Q: What does PBE0-D3(BJ)//ωB97X-D3(BJ) give for the gas-phase dissociative ionization e⁻ + SnMe3Et → SnMe2Et⁺ + CH3 + 2 e⁻ (remark: not checked against measurements)?
A: The thermochemical threshold at 0 K is 9.10 eV.